Crystal, Symmetry, System, Method, Result
Cs3K2RbS6, "Imm2, #44", -, DFT-r2SCAN, bulk modulus B0 14 GPa
Ba2CaWO6, C2/m, "(010) surface, 11.8 Å film", DFT-PBEsol, EA 2.41 eV